Pca2₁ Hf$_{0.5}$Zr$_{0.5}$O$_2$ with 3.12% Sr on cation sites, compensated by vacancies on 1.56% of O sites ((001) film at 0% biaxial strain, one quasi-random Zr16Hf15SrO63 cell) was studied in HSE06 on r2SCAN+rVV10 geometries (remark: not checked against measurements), where its computed E$_g$ (counting any defect levels) equals 5.17 eV.

Within LDA, P42/nmc-phase ZrO$_2$ whose cation sites are 6.25% B and whose O sites are 1.56% vacant, the vacancies compensating the dopant (stress-free, one quasi-random Zr30B2O63 cell) (remark: not checked against measurements; the tetragonal cell is distorted, and is tetragonal only on average) is found to have a computed E$_g$ (counting any defect levels) of 3.89 eV.

Pca2₁ HfO$_2$ with 3.12% Be on cation sites, compensated by vacancies on 1.56% of O sites ((111) film at 0% biaxial strain, one quasi-random Hf31BeO63 cell) was studied in PBEsol (remark: not checked against measurements), where its computed E$_g$ (counting any defect levels) equals 3.79 eV.

Pca21-phase HfO$_2$ doped with 6.25% Al and 3.12% Ce (cation-site basis) and containing 1.56% compensating O vacancies (O-site basis) (stress-free, one quasi-random Hf29Al2CeO63 cell, uniform polarization reversal through the tetragonal structure) was studied in HSE06 on r2SCAN+rVV10 geometries (remark: the tetragonal structure is distorted), where its computed E$_g$ (at the transition state) equals 3.78 eV.

Within HSE06 on r2SCAN+rVV10 geometries, Pca2₁ Hf$_{0.5}$Zr$_{0.5}$O$_2$ with 9.38% Si on the cation sites (stress-free, one quasi-random Zr15Hf14Si3O64 cell) (remark: not checked against measurements) is found to have a computed E$_g$ (counting any defect levels) of 5.51 eV.

Within DD-PBE0 on r2SCAN+rVV10 geometries, the perovskite compound CaTiO$_3$ ((111) film at +2% biaxial strain, space group Pc) (remark: not checked against measurements) is found to have a computed E$_g$ of 4.04 eV.

Co-doped monoclinic HfO$_2$ (P21/c) with Co on 6.25% of cation sites and charge-compensating vacancies on 3.12% of O sites (stress-free, one quasi-random Hf30Co2O62 cell) was studied in HSE06 on r2SCAN+rVV10 geometries (remark: not checked against measurements), where its computed E$_g$ (counting any defect levels) equals 4.44 eV.

Within HSE06 on r2SCAN+rVV10 geometries, wurtzite Ga0.75Sc0.25N with Al on 16.7% of the cation sites (stress-free, one quasi-random Ga28Sc12Al8N48 cell, lowest unconstrained path found for polarization reversal in 48 formula units) is found to have a computed E$_g$ (at the transition state) of 3.59 eV.

Pca2₁ HfO$_2$ with 6.25% Nd on cation sites, compensated by vacancies on 1.56% of O sites ((111) film at -2% biaxial strain, one quasi-random Hf30Nd2O63 cell) was studied in r2SCAN+rVV10 (remark: not checked against measurements; 4f levels left out), where its computed E$_g$ (counting any defect levels) equals 4.14 eV.

(Si, Sn) co-doped monoclinic HfO$_2$ (P21/c) with 3.12% Si and 3.12% Sn on the cation sites (stress-free, one quasi-random Hf30SiSnO64 cell) was studied in HSE06 (remark: not checked against measurements), where its computed E$_g$ (counting any defect levels) equals 5.50 eV.

Within HSE06 on r2SCAN+rVV10 geometries, single-layer SnTe with the SnS-type structure (at +2% biaxial strain, relaxed from a polar start) (remark: not checked against measurements) is found to have a computed E$_g$ of 1.27 eV.

Mg/Hf co-doped zinc-blende GaN (12.5% Mg and 12.5% Hf, as fractions of cation sites) (stress-free, one quasi-random Ga36Mg6Hf6N48 cell) was studied in HSE06 on r2SCAN+rVV10 geometries (remark: this method missed its lab check), where its computed E$_g$ (counting any defect levels) equals 2.95 eV.